First-principles data

Within hybrid DFT (HSE06), a vacancy on the Ga sublattice adjacent to a Sn substitutional on Ga in zinc-blende gallium(III) arsenide (in its lowest form at each charge) is found to have a V<sub>rel</sub> (q = 0) of -1.8 Å³, a lowest (most negative or least positive) strain derivative of the formation energy among defect orientations, (001) biaxial tension, q = 0 of -19 meV/%, a largest (most positive or least negative) strain derivative of the formation energy among defect orientations, (001) biaxial tension, q = 0 of 30 meV/%, a dE_f/dε for uniaxial stress ∥ [110] (ε > 0 in tension, q = 0, min. over orientations) of -30 meV/% and a strain sensitivity of the defect formation energy under [110] uniaxial tensile stress, signed maximum over orientations (q = 0) of 23 meV/%.
Within hybrid DFT (HSE06), a vanadium interstitial defect in rutile stannic oxide in P4<sub>2</sub>/mnm, #136 (in the lowest form on its migration path) (remark: not checked against measurements) is found to have a relaxation volume in charge state +3 with the Fermi level at the valence band maximum of 10.6 Å³ and a relaxation volume in charge state +3 with the Fermi level at the conduction band minimum of 37.0 Å³.